Simulation summary

We ran r2SCAN on Ta$_2$FeOsAl$_2$(021) surface in P2$_1$/m and found that its surface energy is 2.8 J/m2.